Calculated properties

## initially adsorbate-free p(2×2) asymmetric-dimer Si(100) slab with Cl added at an areal density of 10.2 nm⁻², one impact of a neutral 25 eV Ar atom, incident along the normal, aimed at a point 0.1 Å from the highest atom, which is Cl, on a line that passes 0.10 Å from Cl 1.0 Å above the top and 1.68 Å from Si at the top, slab at 0 K, at the moment of the greatest force on the projectile
r2SCAN results
remark: not checked against measurements; one trajectory, not a mean
potential energy (relative to the slab at rest and the projectile far away): 12.60 eV